Crystal; Symmetry; System; Theory; Remark; Result
Pd3P2S8; P-3m1, no. 164; hydrogen interstitial defect; r2SCAN+rVV10 with HSE06 band edges; further charges may be stable; "zero-phonon line for hole capture in charge state -1 1.71 eV; lattice reorganization energy λ (h⁺ capture, initial q = -1) 0.63 eV; ⟨ħω⟩ (h⁺ capture, initial q = -1) 28 meV; Huang–Rhys factor (lower bound) for hole capture in the -1 charge state 22.6; classical activation energy for non-radiative capture of a hole by the defect with charge -1 0.47 eV; peak photon energy emitted if hole capture by the -1 charge state is radiative 1.09 eV"
C16H10CdN6S2; P-1, no. 2; -; r2SCAN+rVV10; -; "E_exf per unit area 20.6 meV Å⁻²; energy cost per atom of exfoliating a layer 40 meV atom⁻¹; monolayer ionization potential 5.71 eV; single-layer electron affinity 3.76 eV"
Al2Cu2Se3S(110) surface; C2, no. 5; outermost layer Cu, subsurface Se, from the bulk band edges; r2SCAN; -; valence band maximum below the vacuum level 5.23 eV
Nb2ZrC3(001) surface; Immm, no. 71; outermost layer half a layer of ZrC, subsurface NbC; r2SCAN; -; "outward displacement of the outermost C atoms relative to the slab centre -0.21 angstrom; outward displacement of the outermost Zr atoms relative to the slab centre -0.17 angstrom"
Nb2SrO6(20-1) surface; C2/m, no. 12; outermost layer O, subsurface Nb; r2SCAN; -; γ_surf 0.94 J m-2
Ba2Si; Pnma, no. 62; lanthanum substitutional on barium, Wyckoff 4c, x = 0.15, y = 0.25, z = 0.58, in the chemical potential limit that most favors the defect; r2SCAN with HSE06 band edges; "further charges may be stable; Its formation energy is below zero at every Fermi level, so either the crystal takes up this defect in bulk, or a competing phase that would limit it isn't listed"; defect formation enthalpy with the Fermi energy at midgap -0.25 eV
BaSeF; C2/m; (10-1) surface, ending in Ba over Se; r2SCAN+rVV10; -; γ_surf 0.60 J m-2
Au2Cs3Br11(010) surface; P21/c, no. 14; outermost layer Br, subsurface half a layer of Br, Br, Cs, Br, Br, Au, half a layer of Br and Cs, from the bulk band edges; r2SCAN+rVV10; -; CBM depth below vacuum 6.16 eV
NbLa3O7(001) surface; C2221, no. 20; outermost layer La2O3, subsurface O and, on the other side, outermost layer O, subsurface O and LaNb; r2SCAN; -; "mean surface excess energy per unit area 1.00 J m-2; occupied surface-state energy relative to the VBM 0.12 eV; mean surface stress (fxx + fyy)/2 (tension positive) 0.3 N/m"
Ruddlesden–Popper FeSr2O3F; -; neutral vacancy on the strontium sublattice, Sr-rich chemical potential, lattice site 2c, frac. coords. [0.25, 0.25, 0.38]; r2SCAN+U; -; change in net magnetisation 2 μ_B
C34H18O20Sr5; P-1; (001) surface, ending in 2 H over half a plane of H, 2 C and 2 C; r2SCAN+rVV10; -; "E_cleav 13.9 meV Å⁻²; direction-averaged surface stress (tensile positive) 0.1 N/m"
Y2IrGe2; C2/m; (010) surface, ending in Y2IrGe2 over Y2IrGe2; r2SCAN; -; γ_surf 1.68 J m-2
PdNiAs; P-62m, no. 189; -; r2SCAN; -; "dNN(Ni–As) 2.36 angstrom; dNN(Pd–As) 2.54 angstrom"
Al2GeO4F2; Pnma, no. 62; chromium substitutional on aluminum; r2SCAN with HSE06 band edges; further charges may be stable; PL FWHM (300 K, electron capture, initial charge +1) 0.77 eV
Cd2HgTe2Se; Cmc21, no. 36; vacancy on the selenium sublattice, at the chemical potential limit most favorable to the defect; r2SCAN+rVV10 with HSE06 band edges; -; "defect formation energy ΔHD,q (q = +2, EF = EV) 0.60 eV; defect formation energy ΔHD,q (q = 0, EF = EV) 1.25 eV; defect formation energy ΔHD,q (q = -1, EF = EV) 2.43 eV; defect formation energy ΔHD,q (q = -2, EF = EV) 3.38 eV"
φ-Al10Mn3; -; neutral vacancy on the manganese sublattice, Mn-rich chemical potentials; r2SCAN; -; E_f 1.43 eV